First-principles data

DFT-r2SCAN run on Mg4SiGeSe8 (No. 216) finished: formation energy referenced to the Fd-3m phases of Mg2SiSe4 and Mg2GeSe4 = 0.938 meV/atom
r²SCAN+rVV10 run on Ti4Ni2P3 (Amm2) finished: density of states N(E) averaged over approximately EF ± 0.4 eV = 0.532 states/eV per atom